Calculations on n-type conduction in Cd1 Ge1 Sr1 in Pnma with r2SCAN + spin-orbit coupling (remark: The undoped crystal's own electrons and holes change the coefficient by 10 μV/K or more up to 10²⁰ per cm³ at 300 K, up to 10²⁰ at 600 K and up to 10²¹ at 900 K, and the second set's often at heavier doping and lower temperature too. Those values hang on the overlap, and on giving electrons and holes the same relaxation time. r2SCAN can close a real gap. HSE06 gives these bands no gap) yield a peak thermoelectric power factor per relaxation time at 300 K of 11 ×10¹⁰ W/(m K² s), a peak thermoelectric power factor per relaxation time at 600 K of 32 ×10¹⁰ W/(m K² s) and a peak thermoelectric power factor per relaxation time at 900 K of 49 ×10¹⁰ W/(m K² s).